{"compound": "GaLa3C", "space_group": "Pm-3m, #221", "method": "DFT-r2SCAN", "compression modulus [GPa]": 59}
{"compound": "Ga4InIrY", "space_group": "P4/mmm, #123", "method": "DFT-PBEsol", "compression modulus [GPa]": 100}
{"compound": "Cu2MgSr", "space_group": "R-3m, #166", "method": "MACE-MPA-0 (machine-learned potential)", "compression modulus [GPa]": 35}
{"compound": "SnRuMg", "space_group": "Pmmm, #47", "method": "DFT-HSE06", "compression modulus [GPa]": 104}